1. trigonal TlCdAsBr6 (P312): r2SCAN+rVV10 magnitude of the As quadrupole coupling constant 1.46 MHz, maximum arsenic nuclear quadrupole resonance (NQR) frequency 0.728 MHz, principal EFG component Vzz at the Br site -24.8 ×10²¹ V/m², electric field gradient asymmetry η at the bromine nucleus 1, magnitude of the Br quadrupole coupling constant 185 MHz, maximum bromine nuclear quadrupole resonance (NQR) frequency 107 MHz
2. tetragonal Li4GeV2SiO10 (P-4m2): r2SCAN+U magnitude of the Ge quadrupole coupling constant 1.98 MHz, maximum germanium nuclear quadrupole resonance (NQR) frequency 0.331 MHz, principal EFG component Vzz at the V site 11.2 ×10²¹ V/m², electric field gradient asymmetry η at the vanadium nucleus 0.18, magnitude of the V quadrupole coupling constant 14.1 MHz, maximum vanadium nuclear quadrupole resonance (NQR) frequency 3.01 MHz